First-principles data

an O vacancy near the interface of amorphous Al2O3 on amorphous InGaZn4O7, 2.1 Å into the amorphous Al2O3 from interface 2, total charge +2, reaction: H in the O vacancy + H on a nearby anion → the vacancy + H2 by HISS + transition-state theory with a kT/h prefactor (remark: one path at one site in one model; the products have a lower arrangement; not checked against measurements) → log10 of the ZPE-corrected reverse rate constant in s⁻¹ at 125 °C 8.9, log10 of the ZPE-corrected reverse rate constant in s⁻¹ at 400 °C 10.8
the reaction SiH2I2* → SiH2I* + I* on Si-terminated hexagonal MoSi2(10-11) by RPBE//rev-vdW-DF2 (remark: the surface itself rearranges) → transition-state energy referenced to the vapor-phase reactant 0.87 eV
oxygen vacancy (V_O) close to the interface between amorphous Al2O3 and amorphous InGaZnO4, z = 3.8 Å into a-InGaZnO4 (z = 0 at interface 1), bonding neighbors: 3 Ga by TASK (remark: one site in one model; the glass itself may hold the carrier; a nearby site is lower; a lower state of another sort isn't counted; not converged with the cell's size; a lower structure may be missing; the same calculation in HSE06 missed its lab check) → Et − Ev (+2/0), a-InGaZnO4 2.16 eV
aqueous half-reaction [CeF6]²⁻ + e⁻ ⇌ [CeF6]³⁻ by PBE0-D3(BJ)/SMD//B3LYP-D4 with no outer waters and a literature proton hydration energy (remark: the same calculation in ωB97M-V/SMD missed its lab check; the method's mean absolute error on like measurements is 0.38 V) → standard-state reduction potential referenced to SHE -0.49 V
AlIr [Pm-3m], Cu atom occupying an Al lattice site (Cu_{Al}) by PBEsol + defect scattering theory (remark: not checked against measurements; may not be converged with the cell's size; spin-orbit coupling would change it) → dilute-limit defect resistivity per at.% 6.95 μΩ cm per at.%
Si0.5Ge0.5(100) surface with OH bound to the Si atom and H to the Ge atom of each dimer, on alternating sides of the row, surface O atom (bonded to H and Si, and to Mo of the adsorbate; 0.1 Å below the adsorbate-free surface's top heavy atom) beside intact adsorbed MoO2Cl2, adsorption density 0.82 nm⁻² by r2SCAN ΔSCF on r2SCAN+rVV10 geometries (remark: its lab check passed, but had no case like this; one random arrangement of the alloy; at best metastable, as a reacted form is lower) → O 1s XPS peak position on a binding-energy scale zeroed at the adsorbate-free surface's vacuum level and calibrated with one measured line 537.27 eV
an isolated pair of neutral Al and P atoms, lowest electronic state found, head-on collision, by centre-of-mass energy by scalar-relativistic Hartree-Fock (remark: not checked against measurements) → distance of closest approach at 1000 eV 0.392 Å, distance of closest approach at 3000 eV 0.2384 Å
B-doped, O-deficient tetragonal Hf0.5Zr0.5O2 (P42/nmc) with B on 12.5% of cation sites and compensating vacancies on 3.12% of O sites, relaxed lattice parameters and positions (zero stress), one Hf14Zr14B4O62 SQS, no configurational averaging by r2SCAN+rVV10 (remark: this method missed its lab check; the tetragonal cell is distorted, and is tetragonal only on average; the cell is held, and may deform if free) → orientationally averaged static dielectric constant, clamped cell 27.8, minimum principal value of the static relative permittivity tensor at fixed strain 19.1, intermediate principal static dielectric constant at constant strain 28.6, highest principal static relative permittivity at constant strain 35.7
nitrogen substituting for oxygen in amorphous indium zinc oxide with In:Zn = 2:1, O site originally coordinated by Zn (2.09 Å) and three In (2.15, 2.17 and 2.21 Å) by HISS (remark: a learned potential made the glass; not checked against measurements, and a related check on crystals missed; a single hole may be bound too weakly; one site in one model) → effective two-electron correlation energy (U_eff) -0.38 eV
In-doped wurtzite Al0.83Sc0.17N with In on 4.17% of cation sites, relaxed lattice parameters and positions (zero stress), one Al38Sc8In2N48 SQS, no configurational averaging by r2SCAN meta-GGA (remark: the same calculation in r2SCAN+rVV10 missed its lab check) → εxx^∞ (x ⊥ c) 4.68, optical dielectric constant along the c-axis 4.88
rhombohedral AlF3, Zn atom occupying an Al lattice site (Zn_{Al}), each chemical potential set to the energy per atom of the pure element by rev-vdW-DF2 with HSE06 band edges (remark: not checked against measurements) → defect formation energy at mid-gap 5.78 eV, equilibrium charge state for a mid-gap Fermi level -1 e
vacuum-separated Hf0.5Zr0.5O2 (010) slab containing 6 cation planes and constructed from the nonpolar orthorhombic structure (space group Pbcn), indices based on a 4.9 × 5.7 × 5.2 Å unit cell, layered Hf/Zr ordering, bare surfaces by r2SCAN+rVV10 (remark: not checked against measurements) → surface formation energy (mean of both faces) 1.63 J/m², relative energy ΔE referenced to monoclinic P21/c bulk 568.0 meV per cation, energy of the uncleaved crystal above the bulk monoclinic phase (space group P21/c) 131.9 meV per cation, magnitude of the vacuum-level step across the film 0.32 eV
InGaZnO4 quenched into the amorphous state at 270 K ps⁻¹, O atom (bonded to 3 In and 1 Zn; 2.63 Å from the defect) at interstitial H (charge -1; as H on metal; nearest metals In at 1.9 Å, In at 1.9 Å, Zn at 2.9 Å, Ga at 3.1 Å and Zn at 3.7 Å) by LAK on r2SCAN geometries (remark: such values missed their lab check; a learned potential made the glass; usually not the lowest form at this charge) → ¹⁷O quadrupole coupling C_Q (eQV_zz/h) -1.81 MHz
B-Nb2O5 by RPBE//rev-vdW-DF2 (remark: not checked against measurements; has imaginary modes) → ΔfH at T = 298 K, harmonic, referenced to Nb(s) + O2(g) at p(O2) = 1 bar -2.456 eV atom⁻¹
gaseous NHiPr, name: isopropylaminyl radical by ωB97X-D3(BJ) → shortest carbon–hydrogen bond length 1.092 Å, maximum C–H bond length 1.104 Å, r_min(C–C bond) 1.524 Å, greatest internuclear distance between two C atoms bonded to each other 1.536 Å, C–N bond length 1.444 Å, N–H bond length 1.026 Å
missing O atom at the (100) 180° domain wall of ferroelectric orthorhombic ZrO2 (space group Pca2₁), with the tetragonal pattern reversed and the polar layers in register, charge +2, defect at (0.25, 0.25, 0.25) of the non-polar parent's cell, 4-fold O site, one defect per 51 Å² of wall by PBEsol on r2SCAN+rVV10 geometries (remark: not checked against measurements; the wall slides freely from some places; uncorrected for its images' field, which can attract the wall) → domain-wall binding energy of the defect (positive = bound) 0.311 eV
gaseous SiS2⁻, doublet, anion of: silicon disulfide by ωB97X-D3(BJ) → Hirshfeld atomic charge of Si 0.02 e, Hirshfeld partial charge on each sulfur atom -0.51 e, Hirshfeld spin population on the Si atom 0.58, Hirshfeld ρs per S atom 0.21
gas-phase reaction CH3CH2CH2N(CH3)CH3 → HN(CH3)2 + CH3CHCH2 by PBE0-D3(BJ) (remark: the same calculation in ωB97M-V missed its lab check on main-group barriers) → activation enthalpy at 298 K (one step) 274.2 kJ/mol, Eyring activation entropy at 298 K and 1 bar (single step) 7 J/(mol K)
wurtzite OZn, Al–N complex (Al_{Zn}–N_{O}), defect charge 0, Cs point symmetry by PBEsol at r2SCAN's lattice → bond length r(Al–N) in the defect centre 1.821 Å
reaction Ru(tmm)(CO)3* + O* → Ru(tmm)(CO)2* + CO2* on Ru(10-11), tmm: trimethylenemethane by rev-vdW-DF2 (remark: this method puts whole depositions too far uphill) → reaction energy with each species adsorbed separately 0.42 eV
HfCp(NMe2)3 adsorbed on amorphous SiO2 with 2.1 OSiMe3 and 2.1 OH per nm², coverage 0.69 per nm², intact by rev-vdW-DF2//r2SCAN+rVV10 (remark: not checked against measurements; one small patch, and a learned potential made the glass; the surface is metastable, as it has a lower form) → adsorption energy E_ads (negative = exothermic) -0.73 eV
Si(100)-(2×1):F with one F on each dimer atom, etch step F2(g) → F (on a further Si) + F (on its neighbour Ge and a further Si), with the surface's Ge-Si parted (the first reaction of F2 near the Si-Ge back bond of (*Ge)(*Si)SiF2; once the site has reacted with 1 F2; Ge in place of one of the site's Si neighbours), 1.18 nm² surface cell by r2SCAN+rVV10 (remark: the saddle may be that of another motion) → r‡(F-F), bond cleaved in the reaction 1.41 Å, lower bound on the imaginary frequency of the transition state 62 1/cm
gas-phase dissociative electron attachment e⁻ + GeMe3(iPr) → GeMe2(iPr) + CH3⁻ by PBE0-D3(BJ)//ωB97X-D3(BJ) (remark: not checked against measurements) → thermodynamic energy threshold E_thr at 0 K 3.41 eV
4H-CSi [P6_3mc], P–vacancy complex (P_{Si}–V_{Si}), 4H, charge state 0, S = 3/2, hexagonal and quasi-cubic Si sites, approximately Cs symmetry by PBEsol on HSE06 geometries (remark: such values missed their lab check; not corrected for spin contamination; values under 150 MHz may be the supercell's) → ZFS parameter D (spin-spin only) 342 MHz, magnitude of the zero-field splitting parameter E (spin-spin contribution only) 1 MHz
gas-phase dissociative ionization e⁻ + AuCl(CNMe) → Au(CNMe)⁺ + Cl + 2 e⁻, CNMe: methyl isocyanide by CCSD(T)//ωB97X-D3(BJ) (remark: not checked against measurements) → thermodynamic energy threshold E_thr at 0 K 11.08 eV
one Mn atom on free-standing monolayer 1T-PtS2 with one S vacancy in the upper face, where it lands from above, in a periodic sheet of 47 atoms by HSE06+rVV10 on r2SCAN+rVV10 geometries → highest occupied molecular orbital (HOMO) energy with respect to the vacuum on the atom's side of the sheet -6.44 eV, lowest unoccupied eigenvalue aligned to the electrostatic vacuum potential on the atom's side -4.57 eV
gas-phase dissociation TaCl(NMe2) → TaCl + NMe2 by B2GP-PLYP-D3(BJ)//ωB97X-D3(BJ) (remark: not checked against measurements; a ground state's spin is unsure; spin-contaminated) → bond cleavage energy at 0 K 4.40 eV
fluorinated (-111) surface of monoclinic HfO2 with 18.3 fluorine atoms per square nanometer, one impact of a neutral 25 eV Ar atom, incident along the normal, on a line that passes 1.14 Å from F 1.0 Å above the top and 1.30 Å from Hf 0.5 Å below the top, slab at 0 K by PBEsol on r2SCAN geometries (remark: not checked against measurements; one trajectory, not a mean; too near zero to tell its sign) → net impact-induced energy change after slab relaxation, counting departed species at rest and taking the unimpacted slab plus free projectile as zero 0.01 eV
amorphous Si3N4 with 4.3×10¹⁴ cm⁻² NH2 and 4.3×10¹⁴ cm⁻² NH, Mo(CO)6 adsorbed on a full inhibitor layer of acetic acid (bound by AcOH + NH2* → C2H3O2* + NH3; 4.3 per nm²), less one molecule per cell,, 1.16 nm² supercell by transition-state theory on r2SCAN+rVV10 (remark: not checked against measurements; one patch of a glass that a learned potential made; the slab has a lower form; with estimated vibrations) → activation energy of non-dissociative desorption at 250 °C (Arrhenius) 0.52 eV, log10(A_des / s⁻¹) for molecular desorption at 250 °C 16.4, decadic logarithm of the molecular desorption rate constant in s⁻¹ at 150 °C 10.3, decadic logarithm of the molecular desorption rate constant in s⁻¹ at 250 °C 11.5, decadic logarithm of the molecular desorption rate constant in s⁻¹ at 350 °C 12.2
Ir [Fm-3m], diffusion of interstitial I, via a kick-out step in which I replaces a lattice Ir atom by r2SCAN+rVV10 on rescaled r2SCAN geometries (remark: not checked against measurements; the small cell strains the interstitial, raising its energy; the small cell strains the saddle, raising its energy) → activation barrier for 3D migration neglecting zero-point vibrational energy 1.74 eV, energy barrier to diffusion in 3D with zero-point vibrational energy from r2SCAN 1.73 eV
a single Zn adatom on bare GaN(10-10) by HSE06+D3(BJ)//r2SCAN+rVV10 (remark: the same calculation in r2SCAN+rVV10 missed its lab check on metal adatoms) → energy change on adsorbing an isolated atom on the surface (negative if bound) -1.100 eV
bare (100) face of TiN, reaction [C5H7O2]* + Mo(NMe2)4 → NMe2* + [C5H7O2]Mo(NMe2)3* (Mo(NMe2)4 = tetrakis(dimethylamido)molybdenum) at a full inhibitor layer of acetylacetone (enol) (bound by Hacac → C5H7O2* + ½ H2; 3.4 per nm²), less one molecule per cell,, 1.78 nm² supercell by rev-vdW-DF2//r2SCAN+rVV10 (remark: not checked against measurements; other bonds change too) → reaction energy from the separated reactants to the adsorbed products 0.60 eV